[SOGGA] Ti3Zn2Cd intermetallic (space group Cmmm, orthorhombic), on the lattice of Ti3Zn2Ga: net magnetic moment μ = 0.00 μ_B/atom
[r2SCAN meta-GGA] Mg2Cd3Se2Te3 (space group Imm2): min. optical phonon freq. at Γ (imag. as negative) = 30.84 cm⁻¹, mean high-frequency relative permittivity = 6.019, static refractive index n(0) averaged over directions = 2.453
[GGA-PBEsol] orthorhombic BaSi2 (space group Pnma, orthorhombic), -0.8% biaxial strain in the (010) plane (remark: doubtful): mean high-frequency relative permittivity = 14.58, static refractive index n(0) averaged over directions = 3.818
[PET-OMAD-S (machine-learned potential)] LaYTe2N6 (space group Amm2, orthorhombic): cell volume per atom = 15.4 Å^3/atom
[LMBJ] Au2SiS3 (space group Cmc21, orthorhombic): electron band mass = 0.55 mₑ
[DFT-LDA] ScTiS (space group P4/nmm): net magnetic moment μ = 0.00 μ_B/atom
[HSE06 hybrid DFT] YZnNiPb2 intermetallic (space group I-4m2, tetragonal): cell volume per atom = 22.2 Å^3/atom
[BEEF-vdW] monoclinic HfO2: formation energy per atom = -3.59 eV/atom [lab value: formation enthalpy -1144.7 kJ/mol (monoclinic, 298 K)]
[MACE-MPA-0+D3(BJ) (machine-learned potential)] barium tin oxide Ba3Sn2O7 (space group Cmmm, orthorhombic), -1% biaxial strain in the (001) plane: ΔE vs. the undeformed cell = 1.917 meV/atom, ⟨σ∥⟩ (tension positive) = -2.023 GPa
[DFT-LDA] C54 TiSi2, +1.2% uniaxial strain along [001]: DOS within ~0.2 eV of EF = 0.387 states/eV per atom
[DFT-LDA] silver tin fluoride Ag3SnF7 (space group Cm, monoclinic) (remark: doubtful): directionally averaged hole effective mass (harmonic mean) = 6.055 mₑ
[r2SCAN meta-GGA] RuRh2Al4 intermetallic (space group Cmmm, orthorhombic): calculated density = 6.710 g/cm^3, nearest-neighbor distance averaged over all atoms = 2.547 Å, a-axis lattice constant = 5.784 Å, unit cell dimension b = 8.396 Å, lattice parameter c = 4.228 Å, ⟨d⟩ from the Ru site to its 12 NNs = 2.700 Å
[DFT-LDA] Li3Nb2VCo3Al3 (space group Imm2, orthorhombic) (remark: doubtful: the gap is so narrow that the bands may be inverted): electron band mass = 0.35 mₑ
[GGA-PBEsol] MgZrIrIn intermetallic (space group F-43m, cubic): electron band mass = 1.07 mₑ
[HISS] ScTiW (space group Imma): computed bandgap energy = 0.00 eV
[r2SCAN meta-GGA] Na2YBiTe3Se (space group Pm): a-axis lattice constant = 7.648 Å, unit cell dimension b = 4.366 Å, lattice parameter c = 7.837 Å, calculated density = 5.402 g/cm^3, nearest-neighbor distance averaged over all atoms = 3.030 Å, β (conventional cell) = 108.8 deg